1. As dangling bond backed by one each of Al, Ga and In, with an O atom added, near the interface of Al<sub>2</sub>O<sub>3</sub> on As-terminated In<sub>0.5</sub>Ga<sub>0.5</sub>As(001), 0.8 Å inside In<sub>0.5</sub>Ga<sub>0.5</sub>As from interface 2, where its bottom As-terminated (001) surface meets Al<sub>2</sub>O<sub>3</sub>: DFT-r2SCAN (remark: one site in one model; the carrier is trapped on other atoms nearby; the site was built around H, so may be tight; a lower structure may be missing; the passivant also bonds to other atoms; not checked against measurements) binding energy (positive if bound) relative to a free O atom (charge 0 before and after) 6.16 eV